SCAN+rVV10 gives the (10-10) surface of Sc3Pt2 in P-3m1 (15.7 Å film) (remark: doubtful: it includes the strain energy of another functional's geometry) a specific surface energy of 2.06 J/m2.
r2SCAN gives SrSiV2O8 in P-3 (remark: doubtful) a hole eff. mass (directional harmonic avg.) of 1.844 m₀.
MACE-MPA-0 (machine-learned potential) predicts that Mg₂ZnBN₃ in I4/mmm has a bulk modulus of 111 GPa.
HSE06 predicts that a (100)-oriented surface of Mg-Co-Zn compound MgCoZn₁₂ in C2/m (t_film = 10.4 Å) has a workfunction of 4.09 eV.
PBEsol gives Al substituting for Zn (site 2 of 3) in Ca2Pt3PdZn4 in C222 (1 in 12) (remark: doubtful: it relaxed to a cell whose proportions differ from the given one's by over 8%) a DOS within ~0.4 eV of EF of 0.317 states/eV per atom.
HSE06 gives the (110) surface of GaAlBi2 in I-42d (6.7 Å film) an IP of 4.52 eV.
PBEsol predicts that a neutral Si-on-Zr antisite defect (SiZr) in Zr₂Al₂Si₂C₅ in R3̄m (supercell of 33 atoms) has a DOS within ~0.4 eV of EF of 0.152 states/eV per atom.
MS1 gives a (110)-oriented surface of Ti-Zn-Al compound Ti₂ZnAl in P4/mmm (t_film = 5.9 Å) a workfunction of 3.84 eV.
PBEsol gives an As atom occupying a Si lattice site (AsSi) (3-fold site) in Hf₃Cu₄Si₄ (hafnium copper silicide) in C2/m (1/12 substitution) a DOS within ~0.4 eV of EF of 0.399 states/eV per atom.
HSE06 predicts that a Ni atom occupying a Cu lattice site (NiCu) (site 3 of 3) in Mg-Ir-Cu compound Mg₃IrCu₂ in P3̄m1 (1/12 substitution) has a substitution energy E_sub of -0.02 eV.
PBEsol gives the (010) surface of PdNiSn4 in P21/c (7.0 Å film) (remark: doubtful: the cells may differ in a second way, such as a distortion that only some of them made, so their differences needn't come from the stated change) a specific surface energy of 0.69 J/m2.
PBEsol gives the (101) surface of PdAuAl4 in P4/mmm (13.7 Å film) a workfunction of 4.37 eV.
r2SCAN predicts that a neutral native P interstitial (Pᵢ) in Al₂NP in P4̄m2 (32-atom cell, μi = μi(pure element)) has an E_form of 1.98 eV.
HSE06 predicts that Cl substituting for O in K3MoO3F3 in R3 (1 in 12) has a calculated largest spacing between adjacent energy levels near the Fermi level of 2.884 eV, a calculated ε(lowest unoccupied) − ε(highest occupied) of 2.690 eV and a total spin moment per cell of 1 μB.
PBEsol+DMFT predicts that AlB2-type NbB2 in P6/mmm has a largest long-lived d-shell local moment in the paramagnetic state of 0.000 μB and a max. instantaneous d moment of 1.678 μB.
HSE03+SOC gives a 2D sheet of HfTeSe₄ in C2/m (3L) an EA of 4.69 eV.
PET-OMat-S (machine-learned potential) predicts that an In atom occupying a Si lattice site (InSi) in Sc₃SiC in Pm3̄m (1/7 substitution) has a substitution energy E_sub of -0.04 eV.
r2SCAN gives the (101) surface of AuAlS2 in P42/m (16.7 Å film) a specific surface energy of 0.40 J/m2.
HSE06 gives a Mn atom occupying a Ti lattice site (MnTi) (site 5 of 5) in ordered Hf₀.₅Ti₂.₅CN₂ in Pmm2 (1/20 substitution) (remark: doubtful: it includes the strain energy of another functional's geometry) a substitution energy E_sub of 2.48 eV.
PBEsol predicts that CsBiSTe in R3m has an elastic constant C44 of 20.36 GPa, a ν (Hill average) of 0.275, a longitudinal sound velocity vl (polycrystalline) of 3.031 km s⁻¹, a polycrystalline shear wave velocity of 1.690 km s⁻¹ and a Debye temperature (elastic) of 172.4 K.
HSE06 gives a (100)-oriented surface of SnTe₃ (tin telluride) in P4/nmm (t_film = 11.0 Å) a calculated bandgap energy of 0.00 eV.
LDA gives a (010)-oriented surface of LiVTiSe₄ (lithium vanadium titanium selenide) in Cm (t_film = 6.9 Å) a DOS within ~0.2 eV of EF of 0.536 states/eV per atom, a spin polarization ratio near the Fermi energy of 11.02 % and a maximum site-projected spin moment of 1.529 μB.
vdW-DF predicts that a C atom occupying a B lattice site (CB) in nickel monoboride (NiB) in Cmcm (doped with 25% carbon) has a DOS within ~0.4 eV of EF of 0.435 states/eV per atom.
PBEsol gives the Ti-Fe-Al compound TiFe₃Al₂ in P4/mmm a DOS within ~0.2 eV of EF of 0.971 states/eV per atom, a spin polarization ratio near the Fermi energy of -55.01 %, a shear modulus (VRH average) of 107.1 GPa, a VRH Young's modulus of 271.2 GPa, an elastic constant C11 of 322.6 GPa and an elastic constant C12 of 121.1 GPa.